DFT results

At the B3LYP-D4/C-PCM level, the first transition state in the aqueous cleavage of the Ge-Ge bond of Ge(GeH3)(OH)2-GeH3 (a cluster model of germanium) by HF (2 further explicit waters, etchant at 1 mol/L, direct path with no adduct; at this point: Ge-F forms, Ge-Ge breaks and 2 H transfers) shows an internuclear distance of the scissile Ge–Ge bond to the leaving group of 3.768 angstrom, an imaginary frequency magnitude of 42 cm-1, an internuclear distance of the nascent Ge–F bond of 1.801 angstrom and an entering group–reaction centre–leaving group angle of 159 °.